Simulation summary

rutile GeO2, F diffusing interstitially, singly positive | CCSD(T) embedded in RPA+ (remark: this method missed its lab check) | energy barrier to migration along [1 -1 0]: 1.85 eV
cubic perovskite BaSnO3, Ba diffusion via vacancies, ion charge: 2, path: the easiest | r2SCAN on a learned potential's paths | migration barrier E_m: 4.74 eV
zinc blende BN (F-43m), vacancy-mediated As diffusion on the N sublattice, singly positive | hybrid DFT (HSE06) | migration barrier for 3D diffusion: 7.22 eV | highest transition-state energy among solute hops: 4.68 eV
bulk 2H-MoS2, Si diffusing interstitially, doubly positive | RPA+ on HSE06's orbitals (remark: The program warned of gap_may_close; this method missed its lab check) | migration barrier in the (0 0 1) plane: 1.25 eV
zinc blende AlAs (F-43m), P diffusing interstitially, singly positive | hybrid DFT (HSE06) | migration barrier for 3D diffusion: 0.79 eV
3C-SiC (F-43m), H diffusing interstitially, singly positive | DFT (r2SCAN) | migration barrier for 3D diffusion: 0.55 eV
TiO2, N migration by the interstitial mechanism, anatase, charge -1 | CCSD(T) embedded in RPA+ (remark: this method missed its lab check) | migration barrier in the (0 0 1) plane: 1.98 eV
wurtzite BeO, Na diffusing interstitially, singly positive | RPA+ on r2SCAN's orbitals (remark: this method missed its lab check) | migration barrier in the (0 0 1) plane: 0.66 eV
HfZrO4 (Pc), P migration by the interstitial mechanism, ordered ferroelectric, charge +5 | hybrid DFT (HSE06) (remark: r2SCAN's barrier changed by -0.33 eV from the smaller supercell to the larger, so it may not be converged in the cell's size) | migration energy (E_m) parallel to [1 0 0]: 1.71 eV
wurtzite GaN (P6_3mc), vacancy-mediated Zn diffusion on the Ga sublattice, net charge -4 | DFT (r2SCAN) (remark: The guest and the vacancy have formal charges of one sign, so they may repel, and be kept together only by the definition) | migration barrier in the (0 0 1) plane: 2.21 eV | highest transition-state energy among solute hops: 1.78 eV | upper-bound estimate of the three-dimensional migration energy barrier: 2.49 eV
HfO2, Ar migration by the interstitial mechanism, monoclinic, charge 0 | RPA+ on r2SCAN's orbitals (remark: this method missed its lab check) | migration barrier in the (1 0 0) plane: 2.69 eV
zinc blende BAs, Na diffusing interstitially, singly positive | DFT (r2SCAN) (remark: this method missed its lab check) | activation energy for 3D migration: 1.98 eV
CdTe, Pt migration by the interstitial mechanism, zinc-blende, charge 0 | DFT (r2SCAN) (remark: this method missed its lab check) | activation energy for 3D migration: 0.51 eV
zinc blende ZnS (F-43m), vacancy-mediated Na diffusion on the Zn sublattice, triply negative | hybrid DFT (HSE06) (remark: The guest and the vacancy have formal charges of one sign, so they may repel, and be kept together only by the definition; In r2SCAN a form with the empty site further from the guest, or the host further rearranged, lies up to 0.3 eV below the lowest compact form; The r2SCAN search in 216 sites also met a path whose top is at only about 0.9 eV) | migration barrier for 3D diffusion: 1.31 eV | highest transition-state energy among solute hops: 0.21 eV
zircon-type ZrSiO4 (I4_1/amd), Mo diffusing interstitially, doubly positive, unpaired electrons: 2 | hybrid DFT (HSE06) | migration energy (E_m) parallel to [0 0 1]: 1.11 eV
SrTiO3, Ru migration by the interstitial mechanism, tetragonal, charge +4, unpaired electrons: 2 | RPA+ on HSE06's orbitals (remark: The search reached its limit of time before it had tried every likely hop, so a lower path is likelier than usual; The test that the top is a first-order saddle didn't settle; this method missed its lab check) | activation energy for 3D migration: 0.51 eV
GaAs, Si migration by the vacancy mechanism, zinc-blende, on Ga's site, paired with a vacancy of Ga, charge -2 | RPA+ on HSE06's orbitals (remark: this method missed its lab check) | activation energy for 3D migration: 2.50 eV
wurtzite ZnO, vacancy-mediated Si diffusion on the Zn sublattice, net charge 0 | RPA+ on HSE06's orbitals (remark: this method missed its lab check) | migration barrier in the (0 0 1) plane: 2.66 eV
zircon-type HfSiO4, Ni diffusing interstitially, doubly positive, unpaired electrons: 2 | RPA+ on r2SCAN's orbitals (remark: this method missed its lab check) | energy barrier to migration along [0 0 1]: 0.77 eV
Y2O3 (Ia-3), Pd migration by the interstitial mechanism, bixbyite, charge 0 | hybrid DFT (HSE06) | migration barrier for 3D diffusion: 0.43 eV
CaAl2O(BO3)2 (R-3c), Ca migration by the vacancy mechanism, charge: 2, path: the easiest | r2SCAN on a learned potential's paths | migration barrier E_m: 3.35 eV
diamond-cubic Ge, Mg diffusing interstitially, doubly positive | RPA+ on r2SCAN's orbitals | activation energy for 3D migration: 0.76 eV
rhombohedral LiTaO3 (R3c), B diffusing interstitially, triply positive | DFT (r2SCAN) | migration energy (E_m) parallel to [1 2 -1]: 1.21 eV | upper-bound estimate of the three-dimensional migration energy barrier: 1.26 eV
ordered zinc blende Si0.5Ge0.5 (F-43m), Au diffusing interstitially, singly positive | DFT (r2SCAN) | migration barrier for 3D diffusion: 0.41 eV